Cd1 Cl1 K4 O15 V5 (P4) | HSE06 | calculated energy gap 3.5 eV
S1 Te1 Tl1 (P2₁/c) | HSE06 | calculated energy gap 0.6 eV
Cs3 Ge1 Se3 (C2/m) | HSE06 | calculated energy gap 2.5 eV
BaMg2 (P63/mmc) | r2SCAN | calculated energy gap 0.0 eV
B1 Bi3 O9 Te1 (P6₃) | r2SCAN | calculated energy gap 3.3 eV
VMo₇F₄₈ (vanadium molybdenum fluoride) (Immm) | HSE06+D3 | calculated energy gap 1.2 eV
ZrSnO₄ (zirconium tin oxide) (I4₁/a) | HSE06 | calculated energy gap 5.0 eV
Ca2MgO3 (P-3m1) | DD-r2SCANH | calculated energy gap 7.2 eV